Computed values

Bi2Te2Se, sheet, +3% biaxial strain in its plane by PBE+D3(BJ) -> calculated smallest direct gap 1.130 eV
Al₂NiTi in I4/mmm, No. 139, +4.5% strain applied along the [001] axis by r2SCAN (remark: doubtful) -> energy relative to the unstrained cell -2.257 meV/atom, uniaxial stress, positive in tension 0.119 GPa
Ti₂Zr₂HfN₅ in R3m, No. 160, biaxially strained by -0.75% in the (0001) plane by LAK -> density of states within about 0.2 eV of the Fermi level 0.349 states/eV per atom
thorium hexaboride in Pm3̄m, No. 221, biaxially strained by -0.8% in the (001) plane by PBEsol -> lowest optical phonon at the zone centre (negative if imaginary) 186.0 cm⁻¹
IrTaSi in Pnma, No. 62 by optB88-vdW -> calculated band gap 0.00 eV
SnHfPb₂O₆ in I4mm, No. 107 by r2SCAN -> hole mass (harmonic mean over directions) 0.684 m_e
hafnium titanate in P4̄2₁m, No. 113, shear strain of +2.25% between the [100] and [001] directions by SevenNet-l3i5 (machine-learned potential) -> energy relative to the unstrained cell 1.789 meV/atom, shear stress 2.179 GPa
HfTi3Si4 in Pm by LDA -> density of states within about 0.2 eV of the Fermi level 0.285 states/eV per atom